| Crystal | System | Functional | Remark | Result |
|---|---|---|---|---|
| thermal ALD of Ni₂Si on the Ni-terminated (100) face of δ-Ni₂Si (b axis shortest, c axis longest) with NiCl₂ in the first half-cycle and SiH₃Cl in the second | doses: 10 Pa for 2 s then 100 Pa for 10 s, with 5 s purges | a mean-field microkinetic model on optB88-vdW//rev-vdW-DF2 (worse than guessing on published processes) | this model missed its lab check; growth from the precursor alone may be false; some by-products' volatility is assumed; saturation is unsure, as dense layers rebuild the surface; unlimited, CVD-like growth from an endless supply of gas, off the film's composition; the amount may depend on the film's assumed reach | net Ni atom uptake per ALD cycle at 400 °C 51 atoms/nm²; net Si atom uptake per ALD cycle at 400 °C 100 atoms/nm² |
| NiSi growth by thermal ALD (Ni(C3H5)(C5H5) → SiH₄) on NiSi(111) with mixed Ni/Si termination | doses: 10 Pa for 2 s then 100 Pa for 10 s, with 5 s purges | a mean-field microkinetic model on RPBE//rev-vdW-DF2 (worse than guessing on published processes) | this model missed its lab check; the model has no sink for the precursor's carbon, so any that stays limits growth; no growth of NiSi, with solid C favoured; that may be false, as this functional puts deposition too far uphill; not yet steady | net Ni atom uptake per ALD cycle at 200 °C 0.021 atoms/nm²; net Si atom uptake per ALD cycle at 200 °C 0.025 atoms/nm²; net Ni atom uptake per ALD cycle at 300 °C 0.067 atoms/nm²; net Si atom uptake per ALD cycle at 300 °C 0.070 atoms/nm² |
| thermal ALD of NiSi₂ on Si-terminated NiSi₂(111) using Ni(CO)₄, SiH₄ and H₂ in sequence | doses: 10 Pa for 2 s then 100 Pa for 10 s then 100 Pa for 10 s, with 5 s purges | a mean-field microkinetic model on RPBE//rev-vdW-DF2 (worse than guessing on published processes) | this model missed its lab check; growth from the precursor alone may be false; the model has no sink for the precursor's carbon, so any that stays limits growth; saturation is unsure, as dense layers rebuild the surface; no growth of NiSi2; that may be false, as this functional puts deposition too far uphill | net Ni atom uptake per ALD cycle at 100 °C 0.00 atoms/nm²; net Si atom uptake per ALD cycle at 100 °C 0.00 atoms/nm²; net Ni atom uptake per ALD cycle at 200 °C 0.00 atoms/nm²; net Si atom uptake per ALD cycle at 200 °C 0.00 atoms/nm²; net Ni atom uptake per ALD cycle at 300 °C 0.00 atoms/nm²; net Si atom uptake per ALD cycle at 300 °C 0.00 atoms/nm² |